Ir(111) on SrO(001) was studied in r2SCAN+rVV10 with HSE06 band edges, where its electron Schottky barrier equals 2.94 eV.
Within r2SCAN+rVV10 with HSE06 band edges, Pnnm Pd2B(010) on R-3 La4Ti3O12(01-12) (remark: this method failed a lab check: a barrier's change between two metals on one substrate) is found to have an electron Schottky barrier of 1.78 eV and a hole Schottky barrier of 2.72 eV.
P-6m2 MoC(10-10) on I4/mmm RbAgO(110) was studied in r2SCAN+rVV10 with HSE06 band edges (remark: this method failed a lab check: a barrier's change between two metals on one substrate), where its electron Schottky barrier equals 1.69 eV and its hole Schottky barrier equals 1.19 eV.
Within r2SCAN+rVV10 with HSE06 band edges, orthorhombic PtSi(011)/cubic Si(111) (remark: this method failed a lab check: a barrier's change between two metals on one substrate) is found to have an electron Schottky barrier of 0.840 eV and a hole Schottky barrier of 0.276 eV. As measured, PtSi on Si has a Schottky barrier for electrons of 0.85 eV (lightly doped n-type) and a Schottky barrier for holes of 0.2 eV (p-type).
Within r2SCAN+rVV10 with HSE06 band edges, fcc Ag(110)/rhombohedral RbLuSe2(0001), lattice match 2 (remark: this method failed a lab check: a barrier's change between two metals on one substrate) is found to have an electron Schottky barrier of 2.65 eV and a hole Schottky barrier of 0.00465 eV.
hexagonal NbN(10-10)/cubic SiGe(110) was studied in r2SCAN+rVV10 with HSE06 band edges (remark: this method failed a lab check: a barrier's change between two metals on one substrate), where its electron Schottky barrier equals 0.0170 eV and its hole Schottky barrier equals 0.991 eV.
fcc Cu(111)/cubic CdTe(110) was studied in r2SCAN+rVV10 with HSE06 band edges (remark: this method failed a lab check: a barrier's change between two metals on one substrate), where its electron Schottky barrier equals 0.232 eV and its hole Schottky barrier equals 1.06 eV. In experiments on Cu on CdTe, the Schottky barrier for electrons is 0.82 eV (300 K, n-type, highest reported value) and the Schottky barrier for holes is 0.65 eV (p-type, Br2-methanol-etched surface).
L10 MnPt(001)/cubic ZnGa2O4(100) was studied in r2SCAN+rVV10 with HSE06 band edges (remark: this method failed a lab check: a barrier's change between two metals on one substrate), where its electron Schottky barrier equals 1.02 eV and its hole Schottky barrier equals 3.40 eV.
Fdd2 Y3Ge5(010) on R-3 SbI3(01-12) was studied in r2SCAN+rVV10 with HSE06 band edges (remark: this method failed a lab check: a barrier's change between two metals on one substrate), where its electron Schottky barrier equals 0.816 eV and its hole Schottky barrier equals 1.37 eV.
P4/mbm V3B2(201) on I-42d AgInS2(110) was studied in r2SCAN+rVV10 with HSE06 band edges (remark: this method failed a lab check: a barrier's change between two metals on one substrate), where its electron Schottky barrier equals 0.267 eV and its hole Schottky barrier equals 1.19 eV.
hexagonal FeSn(10-10)/rhombohedral SrCN2(11-20) was studied in r2SCAN+rVV10 with HSE06 band edges (remark: this method failed a lab check: a barrier's change between two metals on one substrate), where its electron Schottky barrier equals 2.07 eV and its hole Schottky barrier equals 2.34 eV.
Within r2SCAN+rVV10 with HSE06 band edges, I4/mcm Mo5Si3(110) on R3m GeTe(11-20), fit 2 (remark: this method failed a lab check: a barrier's change between two metals on one substrate) is found to have an electron Schottky barrier of 0.370 eV.
Within r2SCAN+rVV10 with HSE06 band edges, orthorhombic TiSi(001)/rhombohedral KDyS2(10-14) (remark: this method failed a lab check: a barrier's change between two metals on one substrate; 4f levels left out) is found to have an electron Schottky barrier of 0.869 eV and a hole Schottky barrier of 2.29 eV.
Ag(001) on BiOCl(001) was studied in r2SCAN+rVV10 with HSE06 band edges, where its electron Schottky barrier equals -0.115 eV.
hexagonal Mg(10-10)/orthorhombic Si2N2O(110) was studied in r2SCAN+rVV10 with HSE06 band edges (remark: this method failed a lab check: a barrier's change between two metals on one substrate), where its electron Schottky barrier equals 2.56 eV and its hole Schottky barrier equals 4.09 eV.
P4/nmm CuMnAs(110) on P-3m1 MgCl2(0001), fit 2 was studied in r2SCAN+rVV10 with HSE06 band edges (remark: this method failed a lab check: a barrier's change between two metals on one substrate), where its electron Schottky barrier equals 1.46 eV and its hole Schottky barrier equals 5.54 eV.
Ga on InAlAs2(110) was studied in r2SCAN with HSE06 band edges (remark: this method failed a lab check: a barrier's change between two contacts on one III–V crystal; this method failed a lab check: a barrier's change between two nitrides or other such compounds on Si or Ge), where its electron Schottky barrier equals 0.696 eV and its hole Schottky barrier equals 0.665 eV.
Within r2SCAN+rVV10 with HSE06 band edges, Pm-3m MgAg(100) on F-43m SiC(110) (remark: this method failed a lab check: a barrier's change between two metals on one substrate) is found to have an electron Schottky barrier of 0.710 eV and a hole Schottky barrier of 1.51 eV.
InP(001) covered by CoSi was studied in r2SCAN with HSE06 band edges (remark: this method failed a lab check: a barrier's change between two contacts on one III–V crystal; this method failed a lab check: a barrier's change between two nitrides or other such compounds on Si or Ge), where its electron Schottky barrier equals 0.346 eV and its hole Schottky barrier equals 0.990 eV.
Within r2SCAN+rVV10 with HSE06 band edges, Ir(001) on ZnF2(110) is found to have an electron Schottky barrier of 2.37 eV.
cubic LuMg(111)/tetragonal GeO2(101) was studied in r2SCAN+rVV10 with HSE06 band edges (remark: this method failed a lab check: a barrier's change between two metals on one substrate), where its electron Schottky barrier equals -0.144 eV and its hole Schottky barrier equals 3.89 eV.
Within r2SCAN with hybrid band edges, amorphous BaO on GaN (remark: a learned potential made the glass; this method failed a lab check: barrier for electrons) is found to have a conduction band offset (BaO relative to GaN) of 0.654 eV.
Ge(111) covered by Lu5Si3 was studied in r2SCAN with HSE06 band edges, where its electron Schottky barrier equals 0.558 eV and its hole Schottky barrier equals 0.0945 eV.
Within r2SCAN+rVV10 with HSE06 band edges, hexagonal Ti(0001)/trigonal CaSb2O6(11-20) (remark: this method failed a lab check: a barrier's change between two metals on one substrate) is found to have an electron Schottky barrier of 0.316 eV and a hole Schottky barrier of 4.49 eV.
Within r2SCAN+rVV10 with HSE06 band edges, fcc Al(110)/orthorhombic BaB2Se6(001) (remark: this method failed a lab check: a barrier's change between two metals on one substrate) is found to have an electron Schottky barrier of 1.09 eV and a hole Schottky barrier of 1.50 eV.
orthorhombic PtSi(100)/cubic BaF2(110) was studied in r2SCAN+rVV10 with HSE06 band edges (remark: this method failed a lab check: a barrier's change between two metals on one substrate), where its electron Schottky barrier equals 3.27 eV and its hole Schottky barrier equals 5.56 eV.
monolayer ZrSe3 on Rh(111) was studied in r2SCAN+rVV10 with HSE06 band edges (remark: the sheet didn't stay whole; this method failed a lab check: a barrier's change between two contacts, against spectra), where its electron Schottky barrier equals 0.220 eV and its hole Schottky barrier equals 1.00 eV.
Fd-3m LaRh2(110) on Pna21 LiB3O5(100) was studied in r2SCAN+rVV10 with HSE06 band edges (remark: this method failed a lab check: a barrier's change between two metals on one substrate), where its electron Schottky barrier equals 3.71 eV and its hole Schottky barrier equals 4.71 eV.
Within r2SCAN+rVV10 with HSE06 band edges, orthorhombic BaPd(010)/monoclinic ZrO2(110) (remark: this method failed a lab check: a barrier's change between two metals on one substrate) is found to have an electron Schottky barrier of 0.807 eV and a hole Schottky barrier of 4.39 eV.
Within r2SCAN+rVV10 with HSE06 band edges, WC-type MoP(10-10)/rutile CoF2(110) (remark: this method failed a lab check: a barrier's change between two metals on one substrate) is found to have an electron Schottky barrier of 2.51 eV and a hole Schottky barrier of 2.46 eV.
Within r2SCAN+rVV10 with HSE06 band edges, P4/mmm FePt(100) on Cc Cu2SnS3(010) (remark: this method failed a lab check: a barrier's change between two metals on one substrate) is found to have an electron Schottky barrier of -0.0501 eV and a hole Schottky barrier of 0.653 eV.
Mo(110) on polar orthorhombic hafnia-type HfO2(210) was studied in r2SCAN+rVV10 with HSE06 band edges, where its electron Schottky barrier equals 2.22 eV.